First-principles data

Crystal & Case & Functional & Remark & Nuclear quadrupole coupling constant C_Q of ¹⁷O [MHz] & Asymmetry parameter of the nuclear quadrupole interaction \\
\hline
amorphous InGaZnO4 generated with a cooling rate of 270 K/ps & O atom (bonded to 1 Ga and 3 Zn; 3.44 Å from the defect) at interstitial H (charge +1; as a hydroxyl; nearest metals Zn at 2.2 Å, Ga at 2.4 Å, Zn at 2.6 Å, Zn at 2.7 Å and In at 2.7 Å) & r²SCAN & such values missed their lab check; a learned potential made the glass & -1.24 & 0.45 \\